Task: estimate the LAK on r2SCAN geometries result for an O atom (bonded to 1 In, 2 Ga and 1 Zn; 2.68 Å from the defect) at an O vacancy holding one H (charge +1; as H on metal; the missing O was bonded to 2 Ga; nearest metals Ga at 1.8 Å, Ga at 2.4 Å, Zn at 2.7 Å, Ga at 2.9 Å and Zn at 3.0 Å) in amorphous phase of In-Ga-Zn-O with 1:4:1 cation stoichiometry (remark: such values missed their lab check; a learned potential made the glass).
Answer: ¹⁷O C_Q -2.44 MHz

Task: estimate the r2SCAN + T-matrix and Boltzmann transport result for a substitutional Cu impurity at the Ga site in zinc-blende gallium(III) antimonide in #216 (charge -2, no free-carrier scattering) (remark: this method missed its lab check on dopants that give free carriers; the defect's scattering is probably a little low).
Answer: defect concentration for a 10% reduction in lattice thermal conductivity at 300 K 5.1e+19 cm⁻³ and defect concentration for a 50% reduction in lattice thermal conductivity at 300 K 7.8e+20 cm⁻³

Q: What does DFT-PBEsol give for a single Cr adatom on Mg(0001) (remark: the same calculation in r2SCAN+rVV10 missed its lab check on metal adatoms)?
A: The adatom adsorption energy, E_ads = E(slab+atom) − E(slab) − E(atom) is -1.730 eV.

Q: What does r2SCAN on r2SCAN+rVV10 geometries give for intact adsorbed Co2(CO)8 on clean Si-Co-Si trilayer-terminated CoSi2(111) (coverage 0.91 per nm²) (remark: at best metastable, as a reacted form is lower)?
A: The Φ_(surface+adsorbate) is 4.86 eV.

Q: What does DFT (r2SCAN) give for a vacant Ga site paired with a substitutional Zn impurity at the Ga site in wurtzite gallium mononitride in #186 (net spin 0 μB at charge 0 and 1 μB at charge -1, in a metastable form at charge -1) (remark: the same atoms are lower as another defect; a lower electronic state was found; such barriers missed their lab check, and real ones can be far lower)?
A: The Eb,n (classical, CC diagram, q = 0 before capture) is 0.00 eV, the Marcus barrier for conduction-band electron capture by the 0 charge state is 0.00 eV, the classical hole capture barrier at charge -1 from the configuration coordinate diagram is 0.27 eV and the Eb (Marcus), hole capture, q = -1 is 0.11 eV.

Task: estimate the optB86b-vdW on r2SCAN geometries result for a substitutional Be impurity at the Ir site in iridium monosilicide in #62 (remark: not checked against measurements).
Answer: dissolution energy of Be with elemental bulk Be and Ir as reference states 0.89 eV

Task: estimate the DFT-PBEsol result for the band of the bend of CH bonded to two C and Ru (the 5th highest in wavenumber of 6 such; 2 modes per cell) at the reacting site after the step RuCp2 → Ru(C5H5)* + C5H5* on Ir(111), with a quarter layer of O in fcc hollows (2×2) (1.0 nm² cell) (remark: such values missed their lab check in r2SCAN+rVV10; the product may have lower forms).
Answer: intensity-weighted centroid of the harmonic frequencies 875 cm^-1

Q: What does G0W0@ωB97X-D3(BJ)//ωB97X-D3(BJ) give for gaseous Ta(OEt)3 (name: triethoxotantalum) (remark: not checked against measurements)?
A: The binding energy of the occupied level numbered 7 from the HOMO, degenerate sets counted once is 13.8 eV, the binding energy of the occupied level numbered 8 from the HOMO, degenerate sets counted once is 14.5 eV, the binding energy of the occupied level numbered 9 from the HOMO, degenerate sets counted once is 14.8 eV, the binding energy of the occupied level numbered 10 from the HOMO, degenerate sets counted once is 16.0 eV, the binding energy of the occupied level numbered 11 from the HOMO, degenerate sets counted once is 16.2 eV and the binding energy of the occupied level numbered 12 from the HOMO, degenerate sets counted once is 16.5 eV.

Q: What does hybrid DFT (HSE06) give for a substitutional Co impurity at the Al site in 2H-aluminium nitride (charge 0, spin 2, about Cs symmetry, nucleus: N with 3 Al at 1.88 Å and 1 Co at 1.96 Å, 1.96 Å from the atom with the most spin)?
A: The nitrogen-14 hyperfine interaction tensor eigenvalue closest to zero is 3.87 MHz, the nitrogen-14 hyperfine interaction tensor eigenvalue with the middle absolute value is 4.92 MHz, the A(¹⁴N) principal value (largest in magnitude) is 9.09 MHz and the core spin-polarisation contribution to the ¹⁴N Fermi contact term is -2.25 MHz.

Task: estimate the DFT (LDA) result for polar Pca2₁ Hf0.5Zr0.5O2 with cation-site fractions of 6.25% Ba and 6.25% W (stress-free, one quasi-random Hf14Zr14Ba2W2O64 cell, uniform polarization reversal with oxygen crossing the cation planes, through Pbcm) (remark: the same calculation in r2SCAN+rVV10 missed its lab check; real films switch at far lower fields).
Answer: forward-switching intrinsic Ec, from the steepest gradient of the energy–polarization path 14.7 MV/cm and backward-switching intrinsic Ec, from the steepest gradient of the energy–polarization path 14.0 MV/cm

Q: What does DFT (r2SCAN) give for an O atom (bonded to 1 In, 1 Ga and 2 Zn; 3.97 Å from the defect) at interstitial H (charge -1; as a hydroxyl; nearest metals Zn at 2.4 Å, Zn at 2.4 Å, Zn at 2.4 Å, Ga at 2.6 Å and In at 2.7 Å) in amorphous In-Ga-Zn oxide (In:Ga:Zn = 5:1:6) (remark: not checked against measurements; a learned potential made the glass; it may ionize in a larger cell; metals trap two of the electrons, and in HSE06 such forms are almost never as stable as charge +1; includes a lasting rearrangement of the glass; without the cell's charged background, about 0.2 eV higher per unit of positive charge; with the core hole its sign may differ)?
A: The initial-state O 1s binding energy relative to the average for oxygen in the defect-free film is 0.28 eV and the defect-induced initial-state shift in the O 1s binding energy of the same atom is -0.17 eV.

Q: What does DFT (r2SCAN) give for a Si vacancy near the interface in a HfO2/SiO2/Si(001) stack (3.0 Å into the Si from interface 1, the upper (001) face of Si against SiO2, at a site bonded to 4 Si, Fermi level at the VBM of Si, against Si) (remark: one site in one model; not converged with the cell's size; not checked against measurements)?
A: The formation energy of the -2 charge state is 5.12 eV.

Q: What does r2SCAN+rVV10//rev-vdW-DF2 give for the reaction HCOOH* → CHOH* + O* on Ru(10-15) precovered with 1.8 (EtCp) per nm² (1.69 nm² cell) (remark: the same calculation in rev-vdW-DF2 missed its lab check on clean surfaces' barriers)?
A: The reverse activation energy relative to the separately adsorbed products is 1.78 eV.

Q: What does harmonic transition-state theory on RPBE//rev-vdW-DF2 give for the surface reaction SiCl4* → SiCl3* + Cl* on CsCl-type RuSi (110), Ru/Si-terminated, carrying 6.2 Cl per nm² beforehand (0.97 nm² cell) (remark: the search may have missed a lower arrangement of the layer; may be too fast, as any rise to the separated fragments isn't counted; DFT didn't follow the whole path; the reactant is unbound in this method, so this means little)?
A: The log₁₀ of the forward rate constant kf (s⁻¹) at 200 °C is -19.1, the log₁₀ of the forward rate constant kf (s⁻¹) at 300 °C is -13.7 and the log₁₀ of the forward rate constant kf (s⁻¹) at 400 °C is -9.9.

Q: What does rev-vdW-DF2 give for the band of the symmetric Ru-C stretch of CH bonded to two C and Ru (mixed with the symmetric Mo-Ru stretch of Ru bonded to five C and four Mo; one mode per cell) at the reacting site after the step RuCp2 → Ru(C5H5)* + C5H5* on bare Mo(110) surface (1.1 nm² cell) (remark: such values missed their lab check in r2SCAN+rVV10; the product may have lower forms)?
A: The ω_harm is 302 cm^-1.

Q: What does hybrid DFT (HSE06) give for carbon at an interstitial site near the interface of nitrided SiO2 with the polar basal faces of 4H-SiC (5.4 Å into the 4H-SiC from interface 2, the C face, (000-1), of 4H-SiC against nitrided SiO2, bonded to 1 C + 2 Si at charge +2, bonded to 4 Si at charge -2) (remark: one site in one model; this method missed its lab check)?
A: The effective correlation energy U for defect charge q = +1 is 0.75 eV and the effective correlation energy U for defect charge q = 0 is 1.21 eV.